Q: What does r2SCAN+SOC give for the neutral antimony vacancy (V_{Sb}) in tetragonal SrPdSb (space group I4₁md, no. 109) (30-atom supercell, referenced to the pure elements) (remark: doubtful: it includes the strain energy of another functional's geometry)?
A: The defect formation energy is 2.92 eV.